r2SCAN run on MnTi2S4 [R3m] finished: mean Bader charge (Mn) = 1.24 e, mean Bader charge (Ti) = 1.74 e, mean Bader charge (S) = -1.18 e
r²SCAN+SOC run on orthorhombic MgScGaS4 [Imma, No. 74] finished: valence split off energy = 0.088 eV, valence spin splitting = 0.00 meV, valence spin splitting coefficient α = 0.00 eV Å, conduction spin splitting = 0.00 meV, conduction spin splitting coefficient α = 0.00 eV Å
r²SCAN+U run on Sr4ScMoO8 [P2/m] finished: electron density of states mass = 1.5 m_e, effective density of conduction states at 300 K = 4.4e+19 per cm³, distance to the next conduction band of its spin = 0.39 eV, hole density of states mass = 20 m_e, effective density of valence states at 300 K = 2.2e+21 per cm³, distance to the next valence band of its spin = 1.37 eV
r2SCAN run on monoclinic Y6C2NS3 [C2/m, No. 12] finished: reflectance (450 nm) = 25 %, reflectance (550 nm) = 27 %, reflectance (633 nm) = 27 %, reflectance (650 nm) = 27 %
r2SCAN run on tetragonal Sr2Rh3AgSn4 [P-4m2, No. 115] finished: states at Fermi level with spin-orbit coupling = 0.58 per eV per atom
r2SCAN run on CaCrCuAs2 [I-4m2] finished: mean Bader charge (Ca) = 1.47 e, mean Bader charge (Cr) = 0.84 e, mean Bader charge (Cu) = 0.06 e, mean Bader charge (As) = -1.19 e
r²SCAN shifted to the HSE06 gap run on monoclinic AgCd(SO4)2 [C2/m, No. 12] finished: refractive index at long wavelengths = 2.00, electronic permittivity = 4.00, refractive index at 589 nm = 2.13, birefringence at long wavelengths = 0.347, birefringence at 589 nm = 1.548, onset of direct absorption at 1 per μm = 1.79 eV
r²SCAN+rVV10 shifted to the HSE06 gap run on cubic Fr2NaAmBr6 [Fm-3m, No. 225] finished: refractive index at long wavelengths = 1.74, electronic permittivity = 3.02, refractive index at 589 nm = 1.78, onset of direct absorption at 1 per μm = 2.65 eV, calculated onset above band gap = 0.13 eV, onset of direct absorption at 10 per μm = 6.20 eV
r2SCAN run on Pt2CuZn5 [I4/mmm] finished: states at the Fermi level = 0.30 per eV per atom
r2SCAN run on tetragonal CaLaMg2Au4 [P4/mmm, No. 123] finished: resistivity times mean free path along worst axis = 12.3 ×10⁻¹⁶ Ω m²
r2SCAN run on Rh2O2F3 [C2/c] finished: log moment slope with log volume = 0.10, hydrostatic bulk modulus = 137 GPa
r²SCAN+rVV10 run on orthorhombic C12H16N6Zn [Fddd, No. 70] finished: field gradient Vzz (Zn) = 10.1 ×10²¹ V/m², field gradient's asymmetry (Zn) = 0.40, quadrupole coupling size (Zn) = 29.7 MHz, highest NQR line (Zn) = 8.64 MHz
r²SCAN+rVV10 shifted to the HSE06 gap run on tetragonal LiAgBr2 [P-4m2, No. 115] finished: refractive index at 589 nm (across c) = 1.85, refractive index at 589 nm (along c) = 1.87
r2SCAN run on tetragonal TiNb2Ir9 [P4/mmm, No. 123] finished: absorption of a small sphere in water (400 to 700 nm) = 5.5 μm²/μm³, absorption of a small sphere in water (700 to 1350 nm) = 3.3 μm²/μm³
r²SCAN+U run on rhombohedral ScTaV2O6 [R3, No. 146] finished: mean Bader basin volume (Sc) = 8.5 Å³, mean Bader basin volume (Ta) = 9.2 Å³, mean Bader basin volume (V) = 9.7 Å³, mean Bader basin volume (O) = 12.6 Å³
r²SCAN+rVV10 run on C6H12N2O5 [C2/c] finished: mean electron mass = 3.30 m_e